Computed values

With r2SCAN+rVV10, we obtain for a substrate-free film of 4 cation layers cut parallel to (110) from crystalline TiO₂ of the α-PbO₂ structure type (Pbcn) (indexing cell 4.5 Å × 5.5 Å × 4.9 Å, H₂O uptake of 3 per 35 Å² per side) (remark: not checked against measurements; some molecules are loosely bound and turn easily; sensitive to the arrangement of H) a mean Bader charge of H2O bound to no cations (at the face with the higher vacuum level) of 0.01 e.